rutile TiO2 (space group P42/mnm, No. 136), (Ga_Ti–V_O) defect complex, charge +2, spin 1/2, about C1 symmetry, nucleus: Ti with 6 O at 1.80 to 2.18 Å, 2.18 Å from the atom with the most spin
functional: DD-PBE0 on HSE06 geometries
isotropic ⁴⁷Ti hyperfine coupling a: 2.42 MHz
axial ⁴⁷Ti hyperfine coupling b (A∥ = a + 2b): 0.14 MHz
quadrupole coupling eQVzz/h of ⁴⁷Ti: -19.3 MHz
net spin on the atom (in its Voronoi cell): -0.014 electrons

wurtzite AlN, (Li_Al–Ti_Al) defect complex, charge 0, spin 1/2, about Cs symmetry, nucleus: Ti with 4 N at 1.84 to 1.93 Å, part of the defect, 4.97 Å from the atom with the most spin
functional: r2SCAN on HSE06 geometries
remark: transition-metal guests' couplings missed their lab check; in a test radical the isotropic part was over 25% off the all-electron value
isotropic ⁴⁷Ti hyperfine coupling a: -0.91 MHz
axial ⁴⁷Ti hyperfine coupling b (A∥ = a + 2b): -0.12 MHz

tetragonal SrTiO3, Pd_Ti defect, charge -1, spin 1/2, about C1 symmetry, nucleus: Ti with 6 O at 1.80 to 2.06 Å, 3.91 Å from the atom with the most spin
functional: r2SCAN on HSE06 geometries
remark: hardly checked against measurements for such a metal; some of the distortion may be the host's own; in a test radical the isotropic part was over 25% off the all-electron value
isotropic ⁴⁷Ti hyperfine coupling a: -11.9 MHz
axial ⁴⁷Ti hyperfine coupling b (A∥ = a + 2b): -1.69 MHz

4H-SiC, (Ti_Si–H_i) defect complex, 4H polytype, charge 0, spin 1/2, on the quasi-cubic site of Si, about Cs symmetry, nucleus: Ti with 1 H at 1.78 Å and 5 C at 1.98 to 2.55 Å, part of the defect and with the most spin
functional: PBEsol on HSE06 geometries
remark: transition-metal guests' couplings missed their lab check; this charge is never the stable one; much of the isotropic part may be the PAW potential's error; the orbital term is left out, and may be large
isotropic ⁴⁷Ti hyperfine coupling a: 25.5 MHz